DFT results

compound	symmetry	method	reflectivity (450 nm) [%]	reflectivity (550 nm) [%]	reflectivity (633 nm) [%]	reflectivity (650 nm) [%]
TiNbC2	R-3m	r²SCAN	43	35	33	34
GaLaP	C2/m	r2SCAN+rVV10	34	28	26	28
ScV2	I4/mmm	r²SCAN	54	52	51	50
La4B3C4	P2/m	r²SCAN	27	29	30	29
La3N2Br	P6_3/mmc	r²SCAN	17	8	30	36
Ba2CaPt2	P4/mbm	r²SCAN	39	36	35	35
Pd3NiY2Ge4	P-4m2	r²SCAN	44	46	58	61
Ir3Ge2P2	P2_1/c	r²SCAN	47	46	45	45
Ir6YGe3Si	P-6m2	r²SCAN	45	47	50	50
Zn8AgLa3	R3m	r²SCAN	67	66	67	68
ZrMoP	Pnma	r²SCAN	50	52	47	47
IrNiLa2Ge4	Amm2	r²SCAN	41	45	49	50